First-principles data

formula & symmetry & case & functional & V/N [Å^3/atom] \\
\hline
monoclinic ScInNb$_{2}$O$_{8}$ & P2$_{1}$, #4 & 2/2 superlattice & SevenNet-0 (machine-learned potential) & 12.4 \\